compound & symmetry & theory & m*_DOS,e [m₀] & hole DOS mass [m₀] & smallest splitting between the lowest and next conduction bands near the conduction band minimum [eV] & m*e along the lightest axis [m₀] & maximum directional electron effective mass [m₀] & splitting between the spin-up and spin-down conduction band minima [eV] \\
\hline
SiTe (silicon monotelluride) & Cmc21 & r2SCAN & 0.47 & 1.69 & 1.07 & 0.15 & 0.40 & 0.00 \\
CuZn2GaS4 & I-42m & r2SCAN & 0.19 & 1.36 & 0.97 & 0.20 & 0.20 & 0.00 \\